1. Ca2PbZrSi2O10 (P-1): DFT (r2SCAN) formation energy -2.9 eV atom⁻¹
2. CaLaPd6 (P4/mmm): BEEF-vdW formation energy -0.7 eV atom⁻¹
3. CrZr31O15N33 (P1): DFT (r2SCAN) formation energy -2.3 eV atom⁻¹
4. ScAg3Hg2 (P-62m): DFT (r2SCAN) formation energy -0.2 eV atom⁻¹
5. WMo2C2O2 (R-3m): DFT (r2SCAN) formation energy -1.0 eV atom⁻¹
6. Ta3Nb4N8 (P-6m2): DFT (r2SCAN) formation energy -1.2 eV atom⁻¹
7. SrPd4Al (P4/mmm): DFT (r2SCAN) formation energy -0.6 eV atom⁻¹
8. MoSiO5 (P212121): r2SCAN+U+rVV10 formation energy -2.3 eV atom⁻¹
9. MoS4 (I4/mcm): r2SCAN+rVV10 formation energy -0.2 eV atom⁻¹
10. Pt2Si (I4/mmm): DFT (r2SCAN) formation energy -0.8 eV atom⁻¹; vs experimental value: formation enthalpy = -213 kJ/mol (298 K)
11. ordered Mg0.8Cd0.2S (P63/mmc): r2SCAN+rVV10 formation energy -1.5 eV atom⁻¹
12. PtMoO4 (I-4): r2SCANh formation energy -1.5 eV atom⁻¹
13. Ag3TaO4 (P4122): DFT (r2SCAN) formation energy -1.4 eV atom⁻¹
14. Ba3InS4Cl (I4/mcm): r2SCAN+rVV10 formation energy -2.1 eV atom⁻¹
15. CaGa2Te4 (I-4): DFT (r2SCAN) formation energy -0.8 eV atom⁻¹
16. CuAl31As31I (R3m): r2SCANh formation energy -0.6 eV atom⁻¹
17. GdHf16V(CN2)9N18 (P3): DFT (r2SCAN) formation energy -1.3 eV atom⁻¹
18. Ga15RhSn8O40 (P1): r2SCANh formation energy -1.9 eV atom⁻¹
19. Ta3Ru8Sn5 (Cmmm): DFT (r2SCAN) formation energy -0.3 eV atom⁻¹
20. Bi2GeMoO8 (P21/m): DFT (r2SCAN) formation energy -1.7 eV atom⁻¹
21. Mn3N (P6322): DFT (r2SCAN) formation energy -0.3 eV atom⁻¹; vs experimental value: Mn3N (phase not stated): formation enthalpy = -0.338 eV/atom (298 K)
22. MgScSi2Te6 (R3): r2SCAN+rVV10 formation energy -0.6 eV atom⁻¹
23. MgZn5O6 (Pmn21): hybrid DFT (HSE06) formation energy -1.7 eV atom⁻¹
24. chalcopyrite InAlAs2 (I-42d): HSE06+D3 formation energy -0.4 eV atom⁻¹
25. Ca5Zn7Mo6O30 (P1): DFT (r2SCAN) formation energy -2.3 eV atom⁻¹
26. HoGa3 (Pm-3m): hybrid DFT (HSE06) formation energy -0.6 eV atom⁻¹
27. InZr4N5 (R-3m): DFT (r2SCAN) formation energy -1.6 eV atom⁻¹
28. TlZnRhSe3 (R3m): DFT (r2SCAN) formation energy -0.6 eV atom⁻¹
29. Ti2Rh5B5 (P3m1): DFT (r2SCAN) formation energy -0.6 eV atom⁻¹
30. orthorhombic MnAl6: DFT (r2SCAN) formation energy -0.1 eV atom⁻¹; vs experimental value: formation enthalpy = -21.6 kcal/mol (298 K)
31. Ca9Ni8FeO18 (C2/m): r2SCAN+U formation energy -2.2 eV atom⁻¹
32. MnGeO4 (I41md): r2SCAN+rVV10 formation energy -2.0 eV atom⁻¹